Computed values

At the DFT-PBEsol level, Cr_{Fe} (next to 3 Co, 10 Fe and 1 Ge) in rhombohedral Fe6CoGe [R-3m, #166] (1 in 24) (remark: doubtful) shows an average DOS within approximately ±0.4 eV of the Fermi level of 0.894 states/eV per atom, a spin polarization near EF of -20.37 %, a net spin magnetisation per cell of 55.68 Bohr magnetons and a maximum atom-resolved spin moment of 2.418 Bohr magnetons.